Computed values

silver cadmium aluminum telluride AgCdAlTe3 [Cm, No. 8], substitutional Ga on the Cd site, 1 in 6
functional: PBEsol
remark: doubtful
net spin moment of the cell: 0.308 μB
largest spin moment on one atom: 0.056 μB